Computed values

With HSE06+D3(BJ)//r2SCAN+rVV10, we obtain for an isolated Sn adatom on single-layer MoS2 (unreacted with the surface) (remark: the same calculation in r2SCAN+rVV10 missed its lab check) a −E_ads, relative to the free atom (positive for stable adsorption) of 1.36 eV.

Calculations on Tc on Ga's site in beta-Ga2O3 (space group C2/m) (on the Ga site with 4 O neighbours at a mean 1.84 Å, net spin 1 μB at charge +3 and 2 μB at charge +2, in a metastable form at charge +2) with r²SCAN (remark: such energies were too low in their lab check) yield a vertical photoluminescence energy for electron capture at charge +3 of 1.64 eV.

With harmonic transition-state theory on optB88-vdW//rev-vdW-DF2, we obtain for the reaction CH3Cl* → CH3* + Cl* on Si-terminated IrSi(011) (axes b < a < c) (remark: the same calculation in rev-vdW-DF2 missed its lab check on barriers) a lg(k_fwd/s⁻¹) at 200 °C of 5.8, a lg(k_fwd/s⁻¹) at 300 °C of 6.9, a lg(k_fwd/s⁻¹) at 400 °C of 7.7, a log10 of the reverse rate constant in s⁻¹ at 300 °C, per site at unit coverages of -10.0 and a reactive sticking coefficient at 300 °C (log10) of -4.0.

With optB88-vdW//rev-vdW-DF2, we obtain for the CH3/NiAl(110) adsorption system (Al/Ni-terminated, 12.8 Al/nm² preadsorbed) (0.94 nm² cell) (remark: the same calculation in rev-vdW-DF2 missed its lab check on clean surfaces; the surface itself rearranges) a chemisorption or physisorption energy (negative if bound) of -2.34 eV and a weakening of adsorption relative to the clean surface (positive if weaker) of -0.75 eV.